* SrPb<sub>2</sub>SnTe<sub>3</sub>S [Pm], uniaxially strained by +2% along [100]: DFT-HSE06 volume per atom 33.8 Å3/atom